First-principles data

Within transition-state theory on optB88-vdW//r2SCAN+rVV10, the reaction [C4H10O3P]H* + Hf(NEtMe)4 → [C4H10O3P]Hf(NEtMe)3* + HNEtMe (Hf(NEtMe)4 = tetrakis(ethylmethylamido)hafnium) at a full inhibitor layer of butylphosphonic acid (bound by BuPO3H2 → PC4H10O3* + ½ H2; 5.7 per nm²), less one molecule per cell, on bare (0001) face of ruthenium (10 Pa gas pressure, 1.57 nm² cell) (remark: not checked against measurements; a chelated product may be lower; a higher saddle may lie on the way; a product has no bond to the surface, and might desorb; from a constrained structure, not a true saddle; the reference layer relaxed to a lower form; with estimated vibrations) is found to have a log10 of the reverse rate constant in s⁻¹ (250 °C) of -15.1.